## iron orthoniobate (space group Cmmm), +1% biaxial strain in the (001) plane
DFT (PBEsol) results
remark: not the ground state
first-shell Nb bond distance (max.): 1.992 Å
out-of-plane strain normal to (001): -0.578 %

## TiNb2CN2 (space group Imm2)
DFT (PBEsol) results
first-shell Nb bond distance (max.): 2.222 Å